First-principles data

HfSiO4 (space group I41/amd), B on Si's site next to Ti on Hf's site, charge 0, spin 1/2, about Cs symmetry, nucleus: Hf with 8 O at 2.09 to 2.31 Å, 2.31 Å from the atom with the most spin; DD-PBE0 on HSE06 geometries (remark: hardly checked against measurements for such a metal; a lower, rearranged state exists; the isotropic part lacks core polarization); ¹⁷⁷Hf isotropic hyperfine parameter a_iso -14.2 MHz; dipolar ¹⁷⁷Hf hyperfine coupling constant T (A∥ = a_iso + 2T) -0.59 MHz